With ωB97X-D3(BJ), we obtain for gaseous SiH3Cl⁺ (doublet, cation of: chlorosilane) a shortest Si–H bond length (central atom to ligand) of 1.466 Å, a longest center-to-ligand Si–H distance of 1.598 Å, a r(Si-Cl) of 2.047 Å, a θ_min(Cl–Si–H) of 73 degrees, a largest Cl–Si–H bond angle of 114 degrees and a smallest ∠(H–Si–H) of 111 degrees.

Calculations on gaseous SiH3Br⁻ (doublet, anion of: bromosilane) with ωB97X-D3(BJ) (remark: the ion is at best metastable) yield a shortest Si–H bond length (central atom to ligand) of 1.497 Å, a longest center-to-ligand Si–H distance of 1.541 Å, a r(Si-Br) of 2.731 Å, a θ_min(Br–Si–H) of 92 degrees, a largest Br–Si–H bond angle of 157 degrees and a smallest ∠(H–Si–H) of 101 degrees.

With ωB97X-D3(BJ), we obtain for gaseous SiH3(Me-amd)⁻ (doublet, anion of: (N,N'-dimethylacetamidinato)silane) (remark: the ion is at best metastable) a shortest Si–H bond length (central atom to ligand) of 1.520 Å, a longest center-to-ligand Si–H distance of 1.562 Å, a shortest Si–N bond length (central atom to ligand) of 1.803 Å, a longest center-to-ligand Si–N distance of 1.922 Å, a smallest ∠(H–Si–H) of 94 degrees and a maximum bond angle θ(H-Si-H) of 108 degrees.

Calculations on gaseous SiH4⁺ (doublet, rearranged, cation of: silane) with ωB97X-D3(BJ) yield a Si-H distance (min.) of 1.476 Å.

With ωB97X-D3(BJ), we obtain for gaseous SiH3(dmp)⁺ (doublet, rearranged, cation of: (3-dimethylaminopropyl)silane) a Si-H distance (min.) of 1.482 Å, a Si-C distance (min.) of 1.889 Å and a r(Si-N) of 3.419 Å.